Calculated properties

- LuNi₀.₃₇₅V₀.₆₂₅O₃ [Pnma], random substitutional alloy: r2SCAN+U average sphere-integrated spin moment magnitude per V atom 1.10 μ_B, average sphere-integrated spin moment magnitude per Ni atom 1.67 μ_B
- wurtzite AlN, Sc-N pair (Sc(Al)–Nᵢ): r²SCAN double donor level (2+/1+) above Ev -0.01 eV, donor level (1+/0) above Ev 1.21 eV, acceptor ionization energy (0/1−) 2.06 eV, transition level (1−/3−) above Ev 4.30 eV
- tetragonal NiPd₂Zn₃ [P4/mmm], (001) slab, top layer Pd, then Zn and Pd: r²SCAN electron work function 4.84 eV
- triclinic Sr₃Ga₄O₉ [P1̄], (100) slab, top layer O, then Sr: r²SCAN filled surface-state level above Ev 0.24 eV, direction-averaged surface stress (tensile positive) 0.3 N/m
- CaPdSi [P21/c], (001) surface, ending in Si over Ca: r²SCAN E_surf 1.28 J/m²
- tetragonal Ba₂Cu₂CoO₂S₂ [I4/mmm], (105) slab, top layer a half-occupied layer of O, then Cu: r²SCAN filled surface-state level above Ev 0.30 eV, offset of the empty surface band minimum below the bulk CBM 0.10 eV, direction-averaged surface stress (tensile positive) 0.3 N/m
- rock salt MgO, N-H pair (N(O)–Hᵢ): HSE donor level (1+/0) above Ev 0.78 eV, donor ionization energy (1+/0) 5.76 eV, transition level (0/2−) above Ev 6.28 eV, transition level (0/2−) below Ec 0.26 eV
- tetragonal scheelite BiVO₄ [I4₁/a], vanadium antisite on the Bi site: r2SCAN with HSE06 band edges number of unpaired spins in charge state +2 0.00, number of unpaired spins in charge state +1 1, number of unpaired spins in charge state 0 2, number of unpaired spins in charge state -1 3
- 3C-SiC [F4̄3m], vacancy-H pair (Va(C)–Hᵢ): r²SCAN (remark: the atom fills the vacancy) transition level (3+/1+) above Ev 0.50 eV
- FeRh2Se4 [C2/m], (20-1) surface, ending in Se over Rh, Se and Fe: r²SCAN out-of-plane displacement of outer selenium atoms (positive away from the slab centre) -0.04 Å
- stibnite Sb₂S₃ [Pnma], vacant Sb site, 4c site (0.03, 0.25, 0.17), most favorable growth conditions for this defect: r2SCAN+rVV10 with HSE06 band edges (remark: further charges may be stable) formation energy E_f of the defect with charge +3 for a Fermi level at the top of the valence band -0.11 eV, formation energy E_f of the defect with charge +2 for a Fermi level at the top of the valence band 0.14 eV, formation energy E_f of the defect with charge +1 for a Fermi level at the top of the valence band 0.20 eV, formation energy E_f of the defect with charge 0 for a Fermi level at the top of the valence band 1.49 eV, formation energy E_f of the defect with charge -1 for a Fermi level at the top of the valence band 1.94 eV, formation energy E_f of the defect with charge -2 for a Fermi level at the top of the valence band 3.10 eV
- monoclinic RhAs₂ [P2₁/c], C replacing As, Wyck. 4e, frac. coords [0.16, 0.13, 0.82]: r2SCAN with HSE06 band edges acceptor ionization energy (0/1−) 0.01 eV, acceptor level (0/1−) below Ec 0.72 eV